the second transition state in the aqueous cleavage of the Si-P bond of SiH2(OH)-PH2 (a cluster model of phosphorus-doped silicon) by water (helped by NH3) (3 further explicit waters, etchant at 1 mol/L, associative path; at this point: Si-P breaks) was studied in B3LYP-D4/C-PCM, where its Si-P distance (bond to the leaving group) equals 2.994 Å and its magnitude of the imaginary frequency equals 105 cm-1.
the second transition state in the aqueous oxidation of the Si-P bond of SiH2(OH)-PH2 (a cluster model of phosphorus-doped silicon) by H2O2 with HF (3 further explicit waters, etchant at 1 mol/L, its parts already together, multistep oxidation; at this point: P-O forms, Si-P breaks, O-O breaks and 3 H transfers) was studied in B3LYP-D4/C-PCM, where its Si-P distance (bond to the leaving group) equals 2.396 Å and its magnitude of the imaginary frequency equals 425 cm-1.
the gas-phase protolysis SiH(N(CH3)2)3 + PH3 → CH3N(CH3)SiH(PH2)N(CH3)CH3 + HN(CH3)2 was studied in ωB97X-D3(BJ), where its Si-P distance (new bond in the first product) equals 2.25 Å, its Si-P Mayer bond order (new bond in the first product) equals 1.05, its Hirshfeld charge on the Si in the first product equals 0.34 e, its H-N distance (new bond in the second product) equals 1.01 Å and its H-N Mayer bond order (new bond in the second product) equals 0.98.